First-principles data

formula; symmetry; functional; remark; magnetic moment [μB per atom]
Cu2SnGeO6; Pmm2; PBEsol; not the ground state; 0.20